* GaN(0001), with OH on three in four of the top Ga atoms and H2O on the rest, after adsorbing 7.6 HCl per nm², 1.05 nm² cell: rev-vdW-DF2//r2SCAN+rVV10 (remark: a rebuilt layer, which a real surface needn't reach; the polar slab has an unscreened field; the starting surface has a lower form) vacuum level shift relative to the unmodified surface, referenced to the electrostatic potential deep in the slab 1.20 eV
* H-capped 4H-SiC(0001) with 1.0 H per nm² swapped for Br (one H on every top Si before exchange), 0.98 nm² surface cell: r2SCAN+rVV10 (remark: on the hexagonally stacked one of this polytype's two terraces; this method missed its lab check on level shifts) vacuum level shift relative to the unmodified surface, referenced to the electrostatic potential deep in the slab 0.15 eV